Calculated properties

Crystal & Symmetry & Case & Method & Remark & E_vac − E_CBM [eV] \\
\hline
Cd2SSe & I-42d & (110) surface, 8.4 Å film & PBEsol & - & 4.3 \\
CuGdO2 & - & (11-20)-oriented slab, ~7 Å thick, indexed on the ordered crystal's axes, outermost Gd replaced by Co & HSE06 & - & 3.8 \\
monoclinic CdK2SbH (100) surface & P2_1/m & 21.2 Å thick & LDA & - & 0.9 \\
monoclinic PtZrSe2Te2 & Cm & 2D sheet, N = 2 layers & r2SCAN+D3(BJ) & doubtful & 4.9 \\